Simulation summary

RbK2HgF6 (space group P21/c)
functional: r2SCAN
mean Bader basin volume V_Bader of Rb: 26.2 Å³
mean Bader basin volume V_Bader of K: 20.2 Å³
mean Bader basin volume V_Bader of Hg: 16.2 Å³
mean Bader basin volume V_Bader of F: 17.6 Å³

Ba2NbO(PO4)2F (space group P21)
functional: r2SCAN
mean Bader basin volume V_Bader of Ba: 24.9 Å³
mean Bader basin volume V_Bader of Nb: 9.0 Å³
mean Bader basin volume V_Bader of P: 2.9 Å³
mean Bader basin volume V_Bader of O: 16.5 Å³
mean Bader basin volume V_Bader of F: 16.0 Å³